1. CdB2Te4 in I-4: HSEsol net magnetic moment 0.0 μB per atom